{"formula": "monoclinic zirconium oxide", "sg": "No. 14", "case": "(Al_Zr–Hᵢ) defect complex, charge +1, spin 1/2, about C1 symmetry, nucleus: Zr with 7 O at 2.02 to 2.33 Å, 2.14 Å from the atom with the most spin", "xc": "r2SCAN on HSE06 geometries", "remark": "a lower, rearranged state exists; the isotropic part is numerically unsure by about 3 MHz; the isotropic part lacks core polarization; in a test radical the isotropic part was over 25% off the all-electron value", "isotropic ⁹¹Zr hyperfine coupling a [MHz]": 11.7}
{"formula": "HfZrO4", "sg": "Pc", "case": "F on O's site next to La on Hf's site, polar orthorhombic phase, Hf and Zr in alternate (001) planes, charge -1, spin 1/2, on the O site with 1 Hf and 2 Zr at a mean 2.11 Å, about C1 symmetry, nucleus: Zr with 7 O at 2.07 to 2.21 Å, 3.31 Å from the atom with the most spin", "xc": "DD-PBE0 on HSE06 geometries", "remark": "hardly checked against measurements for such a metal; much of the isotropic part may be the PAW potential's error; the isotropic part is numerically unsure by about 3 MHz; the orbital term is left out, and may be large; the isotropic part lacks core polarization", "isotropic ⁹¹Zr hyperfine coupling a [MHz]": 18.3}